Relaxed structures from a DFT study of the reaction O-Ge(OMe)3* + H2O → O-Ge(OH)(OMe)2* + MeOH (co-reactant's ligand exchange; following O-H* + Ge(OMe)4 → O-Ge(OMe)3* + MeOH; the grafted Ge is bonded to one O of the surface) on α-cristobalite SiO2(101) with 4.9 single silanols per nm²

They can include metastable forms, forms that only their symmetry keeps from distorting, and reference structures, such as a clean host or a free molecule. Many lattices were held, and may come from another functional. Learned potentials proposed many of the starting structures, and made any amorphous part.

A slab (3 C, 1 Ge, 26 H, 68 O and 32 Si atoms), relaxed in r2SCAN+rVV10 with the first 40 atoms held:
130
Lattice="12.8567 0 0 -2.0524 12.6918 0 0 0 25" pbc="T T F"
H 7.08 2.814 6
H 3.353 5.987 6
H -0.375 9.16 6
H 8.755 12.333 6
H 1.73 0.184 6.474
H 10.859 3.357 6.474
H 7.132 6.53 6.474
H 3.405 9.703 6.474
O 5.86 1.102 7.332
O 2.133 4.275 7.332
O 11.262 7.448 7.332
O 7.535 10.621 7.332
Si 6.589 2.542 7.355
Si 2.862 5.715 7.355
Si -0.866 8.888 7.355
Si 8.264 12.061 7.355
Si 2.254 0.294 7.843
O 9.266 0.518 7.774
Si 11.383 3.467 7.843
O 5.539 3.691 7.774
Si 7.656 6.64 7.843
O 1.812 6.864 7.774
Si 3.929 9.813 7.843
O 10.942 10.037 7.774
O 0 2.816 7.898
O 9.129 5.989 7.898
O 5.402 9.162 7.898
O 1.675 12.335 7.898
Si 5.232 0.017 8.345
O 2.383 1.84 8.29
Si 1.505 3.19 8.345
O 11.512 5.013 8.29
Si 10.634 6.363 8.345
O 7.785 8.186 8.29
Si 6.907 9.536 8.345
O 4.058 11.358 8.29
O 7.806 2.577 8.414
O 4.078 5.75 8.414
O 0.351 8.923 8.414
O 9.48 12.096 8.414
Si 9.11 1.723 8.847
Si 1.641 8.064 8.843
O 10.409 2.68 8.864
Si 5.378 4.891 8.854
O 6.678 5.852 8.867
O 2.955 9.008 8.871
Si 10.785 11.238 8.856
O -0.773 12.197 8.866
O 5.251 0.631 9.834
O 1.559 3.842 9.817
O 10.667 7.022 9.817
O 6.893 10.141 9.851
O 8.951 1.147 10.345
O 1.334 7.477 10.315
O 5.208 4.304 10.351
O 10.628 10.664 10.361
O 0.167 2.108 11.198
O 9.218 5.349 11.207
Si 4.647 0.37 11.306
Si 0.909 3.546 11.256
Si 10.023 6.753 11.265
Si 6.288 9.927 11.336
O 1.863 11.617 11.338
O 5.476 8.523 11.367
O 3.589 1.55 11.64
O -0.154 4.71 11.603
O 9.014 7.949 11.653
O 5.307 11.143 11.739
O 3.388 6.92 11.814
Si 1.922 7.594 11.81
Si 9.47 1.384 11.86
Si 5.698 4.494 11.885
Si -1.706 10.851 11.887
O 10.936 0.751 12.099
O 7.182 3.905 12.119
O -0.236 10.225 12.113
O 9.601 2.955 12.222
Si 8.725 4.304 12.349
O 5.789 6.06 12.282
Si 4.853 7.372 12.321
O 2.118 9.132 12.266
O -1.595 12.413 12.287
O 5.836 0.476 12.388
Si 12.486 1.101 12.355
O 2.067 3.577 12.385
O 11.196 6.736 12.379
O 7.49 9.93 12.423
Si 1.321 10.538 12.431
Si -0.365 5.841 12.743
O 8.426 0.646 12.83
Si 3.379 2.704 12.757
O 4.665 3.684 12.831
O 0.933 6.806 12.825
Si 8.822 9.092 12.784
O 10.095 10.082 12.843
Si 5.104 12.337 12.832
O -0.161 1.822 13.807
O 8.945 4.997 13.812
O 4.785 7.864 13.866
O 1.562 11.108 13.927
H 9.854 4.961 14.148
H 0.74 1.769 14.161
O 3.011 2.033 14.196
O -0.728 5.123 14.161
O 8.582 8.394 14.244
H 4.212 8.63 14.177
H -0.408 4.219 14.28
H 8.731 7.44 14.286
O 4.848 11.803 14.309
H 2.349 10.765 14.4
H 3.499 1.245 14.461
H 8.23 12.662 14.834
H 5.809 8.317 15.014
O 3.78 9.759 15.253
H 7.158 9.036 15.435
H 8.762 0.536 15.539
Ge 5.338 10.733 15.647
O 6.218 8.926 15.693
O 7.094 11.162 15.668
C 7.531 12.514 15.663
H 2.369 8.393 15.838
C 3.183 8.966 16.291
H 10.1 0.04 16.604
H 3.904 8.268 16.729
H 2.789 9.609 17.079
O 4.745 11.225 17.232
H 7.795 0.188 18.015
H 6.599 11.332 18.206
C 5.614 11.807 18.197
H 5.146 11.672 19.175

A slab (3 C, 1 Ge, 26 H, 68 O and 32 Si atoms), relaxed in r2SCAN+rVV10 with the first 40 atoms held:
130
Lattice="12.8567 0 0 -2.0524 12.6918 0 0 0 25" pbc="T T F"
H 7.08 2.814 6
H 3.353 5.987 6
H -0.375 9.16 6
H 8.755 12.333 6
H 1.73 0.184 6.474
H 10.859 3.357 6.474
H 7.132 6.53 6.474
H 3.405 9.703 6.474
O 5.86 1.102 7.332
O 2.133 4.275 7.332
O 11.262 7.448 7.332
O 7.535 10.621 7.332
Si 6.589 2.542 7.355
Si 2.862 5.715 7.355
Si -0.866 8.888 7.355
Si 8.264 12.061 7.355
Si 2.254 0.294 7.843
O 9.266 0.518 7.774
Si 11.383 3.467 7.843
O 5.539 3.691 7.774
Si 7.656 6.64 7.843
O 1.812 6.864 7.774
Si 3.929 9.813 7.843
O 10.942 10.037 7.774
O 0 2.816 7.898
O 9.129 5.989 7.898
O 5.402 9.162 7.898
O 1.675 12.335 7.898
Si 5.232 0.017 8.345
O 2.383 1.84 8.29
Si 1.505 3.19 8.345
O 11.512 5.013 8.29
Si 10.634 6.363 8.345
O 7.785 8.186 8.29
Si 6.907 9.536 8.345
O 4.058 11.358 8.29
O 7.806 2.577 8.414
O 4.078 5.75 8.414
O 0.351 8.923 8.414
O 9.48 12.096 8.414
Si 9.109 1.722 8.847
Si 1.643 8.065 8.843
Si 10.782 11.24 8.847
O 10.41 2.678 8.865
Si 5.375 4.89 8.853
O 6.679 5.846 8.868
O 2.955 9.012 8.87
O -0.771 12.194 8.865
O 5.271 0.638 9.832
O 1.564 3.844 9.816
O 10.669 6.99 9.832
O 6.918 10.123 9.861
O 8.947 1.138 10.343
O 5.163 4.303 10.343
O 1.364 7.489 10.324
O 10.59 10.667 10.34
O 0.176 2.114 11.194
Si 4.658 0.353 11.292
Si 0.923 3.548 11.259
O 9.229 5.352 11.283
Si 10.044 6.751 11.3
O 1.868 11.605 11.283
O 5.513 8.476 11.353
Si 6.337 9.873 11.35
O -0.126 4.715 11.623
O 3.601 1.519 11.652
O 9.066 7.974 11.667
O 5.333 11.088 11.741
Si 1.943 7.606 11.822
Si -1.712 10.853 11.849
Si 9.487 1.375 11.852
Si 5.697 4.454 11.865
O 3.409 6.935 11.855
O 7.172 3.821 12.005
O -0.244 10.192 11.993
O 10.952 0.733 12.072
O 9.599 2.938 12.226
O -1.555 12.415 12.244
Si 12.5 1.09 12.336
O 5.802 6.013 12.291
Si 4.897 7.345 12.333
O 2.125 9.15 12.289
O 5.844 0.413 12.389
O 2.089 3.559 12.382
Si 8.684 4.269 12.361
O 11.222 6.709 12.411
Si 1.288 10.538 12.359
O 7.502 9.867 12.471
O 8.453 0.609 12.827
Si 3.389 2.678 12.764
O 4.68 3.648 12.835
Si -0.325 5.835 12.777
O 0.953 6.832 12.837
O 10.112 10.124 12.837
Si 5.137 12.304 12.788
Si 8.877 9.073 12.851
O -0.169 1.793 13.8
O 1.458 11.18 13.846
O 8.701 4.859 13.865
O 4.895 7.852 13.879
H 0.735 1.782 14.149
O 3.026 1.995 14.201
H -0.494 4.164 14.243
O -0.559 5.127 14.217
H 9.456 5.365 14.182
H 4.281 8.549 14.179
O 8.865 8.435 14.313
O 4.966 11.762 14.293
H 3.41 1.128 14.38
H 1.993 10.646 14.456
H 8.083 8.086 14.816
H 7.405 10.995 14.968
H 6.141 7.476 15.161
O 3.455 9.672 15.334
O 6.844 7.639 15.817
Ge 4.584 10.97 15.765
H 2.245 8.136 15.946
C 7.316 10.961 16.056
H 6.57 8.48 16.217
C 2.988 8.798 16.391
O 6.071 10.341 16.463
H 8.119 10.344 16.458
H 7.393 11.974 16.461
H 6.827 1.068 16.743
H 3.816 8.201 16.784
O 3.684 11.972 16.874
H 2.53 9.383 17.192
C 6.423 0.378 17.491
H 7.232 0.023 18.138
H 5.688 0.909 18.097

A slab (3 C, 1 Ge, 26 H, 68 O and 32 Si atoms), relaxed in r2SCAN+rVV10 with the first 40 atoms held:
130
Lattice="12.8567 0 0 -2.0524 12.6918 0 0 0 25" pbc="T T F"
H 7.08 2.814 6
H 3.353 5.987 6
H -0.375 9.16 6
H 8.755 12.333 6
H 1.73 0.184 6.474
H 10.859 3.357 6.474
H 7.132 6.53 6.474
H 3.405 9.703 6.474
O 5.86 1.102 7.332
O 2.133 4.275 7.332
O 11.262 7.448 7.332
O 7.535 10.621 7.332
Si 6.589 2.542 7.355
Si 2.862 5.715 7.355
Si -0.866 8.888 7.355
Si 8.264 12.061 7.355
Si 2.254 0.295 7.843
O 9.267 0.518 7.774
Si 11.383 3.467 7.843
O 5.539 3.691 7.774
Si 7.656 6.64 7.843
O 1.812 6.864 7.774
Si 3.929 9.813 7.843
O 10.941 10.037 7.774
O 0 2.816 7.898
O 9.129 5.989 7.898
O 5.402 9.162 7.898
O 1.675 12.335 7.898
Si 5.232 0.017 8.345
O 2.383 1.84 8.29
Si 1.505 3.19 8.345
O 11.512 5.013 8.29
Si 10.634 6.363 8.345
O 7.785 8.186 8.29
Si 6.907 9.536 8.345
O 4.058 11.358 8.29
O 7.806 2.577 8.414
O 4.078 5.75 8.414
O 0.351 8.923 8.414
O 9.481 12.096 8.414
Si 9.104 1.721 8.841
Si 5.382 4.893 8.845
Si 10.773 11.238 8.85
O 10.409 2.672 8.866
O 6.68 5.853 8.864
Si 1.651 8.066 8.862
O 2.955 9.02 8.866
O -0.771 12.184 8.869
O 5.236 0.615 9.847
O 1.576 3.801 9.84
O 10.684 7.019 9.817
O 6.928 10.174 9.827
O 8.869 1.146 10.328
O 5.227 4.285 10.331
O 10.5 10.67 10.336
O 1.471 7.516 10.375
O 0.179 2.091 11.246
O 9.268 5.311 11.198
Si 4.642 0.389 11.329
Si 0.942 3.514 11.296
Si 10.041 6.732 11.261
O 5.49 8.536 11.283
Si 6.302 9.934 11.29
O 1.84 11.651 11.404
O -0.099 4.709 11.62
O 9.002 7.909 11.63
O 3.635 1.597 11.69
O 5.312 11.156 11.657
Si 9.474 1.346 11.812
Si 5.748 4.527 11.844
Si 11.068 10.817 11.842
O 10.923 0.665 11.91
Si 1.956 7.672 11.918
O -0.315 10.166 11.88
O 7.216 3.898 12.101
O 3.44 7.067 12.117
O 9.626 2.905 12.204
O 5.86 6.099 12.178
Si 12.432 1.056 12.349
Si 8.768 4.267 12.334
O -1.64 12.359 12.304
O 5.854 0.464 12.407
O 2.085 3.538 12.449
O 11.209 6.724 12.379
Si 4.986 7.444 12.375
O 2.036 9.219 12.389
O 7.488 9.934 12.389
Si 1.153 10.577 12.411
O 8.456 0.616 12.834
Si 3.453 2.755 12.813
O 4.71 3.775 12.821
Si -0.343 5.838 12.753
Si 8.785 9.047 12.761
O 10.079 10.012 12.844
Si 5.134 12.312 12.765
O 0.931 6.83 12.852
O 12.498 1.744 13.805
O 8.989 4.929 13.81
O 5.177 8.023 13.881
O 0.98 11.199 13.893
H 9.905 4.912 14.131
O -0.722 5.11 14.162
H 6.09 8.175 14.164
O 8.417 8.346 14.187
O 4.965 11.646 14.23
O 3.32 2.139 14.31
H -0.397 4.207 14.284
H 8.76 7.457 14.336
H 0.211 1.244 14.466
H 7.03 2.227 14.472
H 1.68 11.212 14.585
H 4.129 1.762 14.72
H -0.423 12.363 14.839
H 2.063 1.1 15.101
O 1.348 0.47 15.313
H 3.586 9.384 15.31
C 6.534 2.232 15.448
O 5.571 1.156 15.539
H 5.977 3.163 15.557
Ge 4.167 12.215 15.683
O 2.732 11.219 15.903
H 7.146 12.057 16.005
C 2.992 9.81 16.124
H 7.276 2.155 16.247
H 2.02 9.317 16.16
H 6.489 10.458 16.426
C 6.584 11.497 16.758
O 5.296 12.09 17.005
H 3.504 9.669 17.079
H 7.121 11.525 17.706

A slab (3 C, 1 Ge, 26 H, 68 O and 32 Si atoms), relaxed in r2SCAN+rVV10 with the first 40 atoms held:
130
Lattice="12.8567 0 0 -2.0524 12.6918 0 0 0 25" pbc="T T F"
H 7.08 2.814 6
H 3.353 5.987 6
H -0.375 9.16 6
H 8.755 12.333 6
H 1.73 0.184 6.474
H 10.859 3.357 6.474
H 7.132 6.53 6.474
H 3.405 9.703 6.474
O 5.86 1.102 7.332
O 2.133 4.275 7.332
O 11.262 7.448 7.332
O 7.535 10.621 7.332
Si 6.589 2.542 7.355
Si 2.862 5.715 7.355
Si -0.866 8.888 7.355
Si 8.264 12.061 7.355
Si 2.254 0.295 7.843
O 9.267 0.518 7.774
Si 11.383 3.467 7.843
O 5.539 3.691 7.774
Si 7.656 6.64 7.843
O 1.812 6.864 7.774
Si 3.929 9.813 7.843
O 10.941 10.037 7.774
O 0 2.816 7.898
O 9.129 5.989 7.898
O 5.402 9.162 7.898
O 1.675 12.335 7.898
Si 5.232 0.017 8.345
O 2.383 1.84 8.29
Si 1.505 3.19 8.345
O 11.512 5.013 8.29
Si 10.634 6.363 8.345
O 7.785 8.186 8.29
Si 6.907 9.536 8.345
O 4.058 11.358 8.29
O 7.806 2.577 8.414
O 4.078 5.75 8.414
O 0.351 8.923 8.414
O 9.481 12.096 8.414
Si 9.105 1.721 8.846
Si 5.382 4.892 8.844
Si 10.773 11.238 8.847
O 10.41 2.674 8.866
O 6.679 5.853 8.864
Si 1.652 8.065 8.857
O 2.953 9.023 8.866
O -0.772 12.184 8.87
O 1.552 3.807 9.835
O 10.686 7.019 9.816
O 6.94 10.178 9.823
O 5.218 0.618 9.852
O 8.894 1.154 10.341
O 5.224 4.275 10.325
O 10.495 10.667 10.332
O 1.482 7.497 10.364
O 9.275 5.302 11.194
Si 4.614 0.404 11.338
O 0.16 2.109 11.275
Si 0.929 3.535 11.296
Si 10.035 6.73 11.257
O 5.466 8.554 11.255
Si 6.289 9.947 11.276
O 1.769 11.682 11.375
O -0.118 4.728 11.62
O 8.988 7.905 11.614
O 5.309 11.177 11.62
O 3.623 1.618 11.724
Si 9.455 1.348 11.846
Si 5.742 4.534 11.836
Si 11.054 10.805 11.84
Si 1.968 7.67 11.902
O -0.334 10.144 11.895
O 10.914 0.68 11.988
O 7.209 3.904 12.094
O 5.877 6.114 12.127
O 3.448 7.07 12.136
O 9.61 2.907 12.244
Si 8.756 4.274 12.34
Si 5.001 7.45 12.35
O 2.051 9.229 12.335
O -1.638 12.35 12.296
O 5.815 0.421 12.427
Si 12.441 1.051 12.364
O 2.084 3.587 12.422
O 11.199 6.742 12.381
O 7.465 9.924 12.388
Si 1.147 10.569 12.374
Si -0.347 5.864 12.748
Si 8.765 9.037 12.749
O 8.42 0.61 12.842
Si 3.444 2.795 12.841
O 4.693 3.823 12.821
O 0.929 6.856 12.843
O 10.054 10.011 12.839
Si 5.109 12.29 12.775
O -0.276 1.711 13.839
O 8.973 4.979 13.8
O 5.241 8.02 13.854
O 1.064 11.155 13.887
H 9.881 4.94 14.137
H 6.165 8.163 14.108
O -0.71 5.157 14.173
O 8.405 8.318 14.17
O 4.978 11.547 14.199
H -0.327 4.285 14.332
H 8.709 7.408 14.279
O 3.386 2.264 14.351
H 0.299 1.213 14.455
H 2.752 1.577 14.64
H 1.732 10.862 14.569
H 6.29 1.754 14.735
H 0.048 12.268 14.686
O 1.669 0.316 15.182
H 3.581 8.627 15.284
H 6.87 10.494 15.614
O 2.761 10.511 15.724
C 6.201 1.623 15.817
Ge 4.178 11.578 15.752
H 1.92 8.66 15.933
C 2.914 9.104 16.006
H 1.851 0.15 16.112
O 5.495 0.413 16.138
H 5.6 2.444 16.208
H 7.193 1.64 16.28
H 6.039 9.139 16.419
C 6.401 10.165 16.545
O 5.334 11.038 16.945
H 3.297 8.966 17.02
H 7.141 10.185 17.346

A slab (3 C, 1 Ge, 26 H, 68 O and 32 Si atoms), relaxed in r2SCAN+rVV10 with the first 40 atoms held:
130
Lattice="12.8567 0 0 -2.0524 12.6918 0 0 0 25" pbc="T T F"
H 7.08 2.814 6
H 3.353 5.987 6
H -0.375 9.16 6
H 8.755 12.333 6
H 1.73 0.184 6.474
H 10.859 3.357 6.474
H 7.132 6.53 6.474
H 3.405 9.703 6.474
O 5.86 1.102 7.332
O 2.133 4.275 7.332
O 11.262 7.448 7.332
O 7.535 10.621 7.332
Si 6.589 2.542 7.355
Si 2.862 5.715 7.355
Si -0.866 8.888 7.355
Si 8.264 12.061 7.355
Si 2.254 0.295 7.843
O 9.267 0.518 7.774
Si 11.383 3.467 7.843
O 5.539 3.691 7.774
Si 7.656 6.64 7.843
O 1.812 6.864 7.774
Si 3.929 9.813 7.843
O 10.941 10.037 7.774
O 0 2.816 7.898
O 9.129 5.989 7.898
O 5.402 9.162 7.898
O 1.675 12.335 7.898
Si 5.232 0.017 8.345
O 2.383 1.84 8.29
Si 1.505 3.19 8.345
O 11.512 5.013 8.29
Si 10.634 6.363 8.345
O 7.785 8.186 8.29
Si 6.907 9.536 8.345
O 4.058 11.358 8.29
O 7.806 2.577 8.414
O 4.078 5.75 8.414
O 0.351 8.923 8.414
O 9.481 12.096 8.414
Si 9.104 1.722 8.842
Si 5.381 4.891 8.848
Si 10.774 11.238 8.848
O 10.408 2.674 8.866
O 6.679 5.852 8.864
Si 1.652 8.067 8.861
O 2.956 9.02 8.866
O -0.772 12.184 8.87
O 5.247 0.626 9.841
O 1.564 3.813 9.832
O 10.681 7.012 9.821
O 6.925 10.172 9.829
O 8.884 1.144 10.331
O 5.218 4.283 10.335
O 10.504 10.667 10.335
O 1.472 7.526 10.378
O 0.139 2.129 11.245
O 9.237 5.331 11.213
Si 4.623 0.398 11.311
Si 0.925 3.542 11.287
Si 10.029 6.742 11.264
O 5.495 8.532 11.292
Si 6.295 9.937 11.291
O 1.811 11.661 11.346
O -0.107 4.748 11.604
O 9.007 7.939 11.622
O 3.615 1.607 11.656
O 5.302 11.157 11.652
Si 9.459 1.356 11.826
Si 11.065 10.837 11.84
Si 5.719 4.511 11.857
Si 1.95 7.693 11.921
O -0.322 10.181 11.912
O 10.911 0.684 11.967
O 7.194 3.896 12.116
O 3.43 7.087 12.136
O 9.607 2.919 12.207
O 5.832 6.085 12.191
Si 8.743 4.276 12.344
O -1.64 12.385 12.276
O 5.819 0.446 12.409
Si 12.434 1.082 12.353
O 2.073 3.565 12.425
O 11.189 6.734 12.392
Si 4.982 7.444 12.384
O 2.034 9.243 12.387
O 7.481 9.949 12.392
Si 1.159 10.606 12.394
O 8.423 0.627 12.831
Si 3.412 2.738 12.81
O 4.684 3.749 12.83
Si -0.351 5.861 12.752
Si 8.784 9.069 12.758
Si 5.11 12.311 12.763
O 0.915 6.865 12.855
O 10.068 10.051 12.853
O 12.56 1.763 13.812
O 8.97 4.938 13.821
O 5.191 8.023 13.889
O 1.057 11.283 13.861
H 9.885 4.911 14.14
O -0.715 5.125 14.16
H 6.107 8.173 14.163
O 8.432 8.361 14.186
O 4.953 11.634 14.225
O 3.185 2.089 14.267
H -0.345 4.242 14.301
H 8.761 7.464 14.318
H 0.205 1.218 14.475
H 6.806 2.167 14.5
H 1.708 11.132 14.587
H 3.917 1.624 14.711
H -0.217 12.532 14.785
O 1.071 0.059 15.346
H 3.681 9.253 15.287
H -1.465 11.919 15.399
C 6.318 2.137 15.48
O 5.417 1.011 15.574
H 5.712 3.035 15.598
Ge 4.109 12.114 15.683
O 2.731 11.036 15.891
H 2.094 9.1 16.082
C 3.044 9.635 16.089
H 7.081 12.339 16.067
H 7.07 2.099 16.274
H 6.655 10.627 16.293
C 6.595 11.624 16.739
O 5.234 11.999 17.012
H 3.53 9.496 17.058
H 7.111 11.623 17.699

A slab (3 C, 1 Ge, 26 H, 68 O and 32 Si atoms), relaxed in r2SCAN+rVV10 with the first 40 atoms held:
130
Lattice="12.8567 0 0 -2.0524 12.6918 0 0 0 25" pbc="T T F"
H 7.08 2.814 6
H 3.353 5.987 6
H -0.375 9.16 6
H 8.755 12.333 6
H 1.73 0.184 6.474
H 10.859 3.357 6.474
H 7.132 6.53 6.474
H 3.405 9.703 6.474
O 5.86 1.102 7.332
O 2.133 4.275 7.332
O 11.262 7.448 7.332
O 7.535 10.621 7.332
Si 6.589 2.542 7.355
Si 2.862 5.715 7.355
Si -0.866 8.888 7.355
Si 8.264 12.061 7.355
Si 2.254 0.294 7.843
O 9.266 0.518 7.774
Si 11.383 3.467 7.843
O 5.539 3.691 7.774
Si 7.656 6.64 7.843
O 1.812 6.864 7.774
Si 3.929 9.813 7.843
O 10.942 10.037 7.774
O 0 2.816 7.898
O 9.129 5.989 7.898
O 5.402 9.162 7.898
O 1.675 12.335 7.898
Si 5.232 0.017 8.345
O 2.383 1.84 8.29
Si 1.505 3.19 8.345
O 11.512 5.013 8.29
Si 10.634 6.363 8.345
O 7.785 8.186 8.29
Si 6.907 9.536 8.345
O 4.058 11.358 8.29
O 7.806 2.577 8.414
O 4.078 5.75 8.414
O 0.351 8.923 8.414
O 9.48 12.096 8.414
Si 9.104 1.721 8.841
Si 5.382 4.893 8.846
Si 10.773 11.238 8.849
O 10.41 2.672 8.867
O 6.68 5.853 8.865
Si 1.65 8.066 8.862
O 2.955 9.02 8.866
O -0.771 12.184 8.87
O 5.239 0.615 9.848
O 1.577 3.802 9.839
O 10.684 7.019 9.817
O 6.928 10.173 9.828
O 8.871 1.146 10.327
O 5.227 4.288 10.334
O 10.497 10.672 10.335
O 1.47 7.515 10.375
O 0.179 2.091 11.244
O 9.265 5.314 11.198
Si 4.645 0.387 11.33
Si 0.942 3.514 11.294
Si 10.041 6.733 11.262
O 5.495 8.536 11.292
Si 6.307 9.934 11.294
O 1.842 11.649 11.399
O -0.1 4.708 11.619
O 9.005 7.911 11.632
O 3.638 1.595 11.692
O 5.319 11.156 11.663
Si 9.476 1.347 11.811
Si 5.748 4.526 11.846
Si 11.071 10.818 11.839
O 10.925 0.665 11.91
Si 1.956 7.67 11.917
O -0.312 10.167 11.871
O 7.216 3.897 12.1
O 3.44 7.065 12.116
O 9.63 2.908 12.199
O 5.86 6.098 12.185
Si 12.434 1.057 12.347
Si 8.768 4.266 12.333
O -1.637 12.36 12.302
O 5.853 0.457 12.411
O 2.086 3.538 12.446
O 11.209 6.721 12.38
Si 4.985 7.443 12.38
O 2.036 9.217 12.389
O 7.494 9.937 12.39
Si 1.154 10.575 12.407
O 8.456 0.623 12.834
Si 3.453 2.754 12.813
O 4.71 3.773 12.822
Si -0.342 5.837 12.753
Si 8.791 9.05 12.764
O 10.086 10.013 12.844
Si 5.139 12.313 12.77
O 0.932 6.829 12.852
O 12.501 1.745 13.804
O 8.989 4.925 13.811
O 5.167 8.019 13.888
O 0.979 11.199 13.888
H 9.906 4.908 14.129
O -0.718 5.107 14.163
H 6.077 8.178 14.176
O 8.426 8.352 14.192
O 4.979 11.65 14.238
O 3.314 2.141 14.31
H -0.394 4.204 14.281
H 8.77 7.464 14.344
H 0.212 1.242 14.465
H 7.075 2.203 14.53
H 1.675 11.197 14.584
H 4.12 1.75 14.715
H -0.421 12.364 14.836
H 2.06 1.103 15.096
O 1.348 0.47 15.311
H 3.571 9.35 15.361
O 5.551 1.142 15.516
C 6.509 2.224 15.467
H 5.94 3.153 15.513
Ge 4.156 12.206 15.68
O 2.727 11.204 15.901
H 7.12 12.409 16.102
H 2.009 9.316 16.222
C 2.983 9.803 16.165
H 7.19 2.172 16.32
H 6.686 10.703 16.347
C 6.622 11.706 16.776
O 5.258 12.087 17.025
H 3.502 9.691 17.12
H 7.125 11.719 17.743

A slab (3 C, 1 Ge, 24 H, 67 O and 32 Si atoms), relaxed in r2SCAN+rVV10 with the first 40 atoms held:
127
Lattice="12.8567 0 0 -2.0524 12.6918 0 0 0 25" pbc="T T F"
H 7.08 2.814 6
H 3.353 5.987 6
H -0.375 9.16 6
H 8.755 12.333 6
H 1.73 0.184 6.474
H 10.859 3.357 6.474
H 7.132 6.53 6.474
H 3.405 9.703 6.474
O 5.86 1.102 7.332
O 2.133 4.275 7.332
O 11.262 7.448 7.332
O 7.535 10.621 7.332
Si 6.589 2.542 7.355
Si 2.862 5.715 7.355
Si -0.866 8.888 7.355
Si 8.264 12.061 7.355
Si 2.254 0.294 7.843
O 9.266 0.518 7.774
Si 11.383 3.467 7.843
O 5.539 3.691 7.774
Si 7.656 6.64 7.843
O 1.812 6.864 7.774
Si 3.929 9.813 7.843
O 10.942 10.037 7.774
O 0 2.816 7.898
O 9.129 5.989 7.898
O 5.402 9.162 7.898
O 1.675 12.335 7.898
Si 5.232 0.017 8.345
O 2.383 1.84 8.29
Si 1.505 3.19 8.345
O 11.512 5.013 8.29
Si 10.634 6.363 8.345
O 7.785 8.186 8.29
Si 6.907 9.536 8.345
O 4.058 11.358 8.29
O 7.806 2.577 8.414
O 4.078 5.75 8.414
O 0.351 8.923 8.414
O 9.48 12.096 8.414
Si 9.11 1.723 8.846
Si 1.644 8.065 8.848
Si 10.777 11.239 8.848
O 10.41 2.679 8.865
Si 5.377 4.893 8.859
O 6.682 5.847 8.866
O 2.955 9.013 8.87
O -0.772 12.189 8.867
O 5.283 0.625 9.842
O 1.562 3.833 9.823
O 10.664 7.014 9.821
O 6.928 10.121 9.85
O 8.947 1.149 10.345
O 1.375 7.492 10.334
O 10.536 10.672 10.338
O 5.187 4.34 10.369
O 0.16 2.102 11.197
O 9.207 5.343 11.213
O 1.823 11.605 11.248
Si 4.643 0.337 11.294
Si 0.914 3.534 11.263
Si 10.011 6.749 11.267
Si 6.317 9.893 11.327
O 5.492 8.5 11.371
O 3.609 1.529 11.64
O -0.135 4.706 11.618
O 9.003 7.947 11.645
O 5.331 11.138 11.642
Si 1.916 7.626 11.849
Si 11.096 10.84 11.846
Si 9.461 1.387 11.861
Si 5.674 4.511 11.908
O 3.388 6.979 11.935
O -0.295 10.175 11.938
O 10.924 0.754 12.107
O 7.157 3.905 12.109
O 9.576 2.953 12.233
O 2.063 9.172 12.314
Si 1.22 10.558 12.334
O -1.604 12.396 12.262
O 5.795 0.357 12.437
Si 12.481 1.089 12.35
O 2.072 3.54 12.394
Si 8.698 4.305 12.353
O 5.759 6.062 12.362
O 11.185 6.717 12.379
Si 4.873 7.413 12.41
O 7.496 9.916 12.43
O 8.398 0.645 12.819
Si 3.386 2.67 12.768
O 4.658 3.665 12.847
Si -0.37 5.839 12.752
O 0.911 6.827 12.839
Si 8.827 9.07 12.805
O 10.085 10.083 12.846
Si 5.13 12.278 12.767
O -0.15 1.803 13.803
O 8.874 4.986 13.822
O 1.317 11.252 13.798
O 4.897 7.976 13.93
H 0.754 1.751 14.148
O 3.045 1.966 14.199
O -0.714 5.121 14.174
H 9.781 5.055 14.152
H 4.28 8.681 14.183
O 5.079 11.574 14.214
H -0.44 4.199 14.265
H 8.367 7.491 14.308
O 8.705 8.392 14.27
H 3.413 1.088 14.368
H 1.847 10.748 14.447
H 6.208 1.594 15.251
O 3.172 9.93 15.329
Ge 4.211 11.333 15.692
H 2.141 8.291 15.985
H 7.164 10.755 15.956
H 6.204 9.264 16.061
O 3.144 12.653 16.103
C 5.78 1.273 16.208
C 2.684 9.128 16.425
H 4.972 1.954 16.474
C 6.489 10.178 16.592
H 6.551 1.303 16.983
H 3.514 8.75 17.026
O 5.337 10.963 16.97
H 2.007 9.709 17.058
H 6.999 9.912 17.519
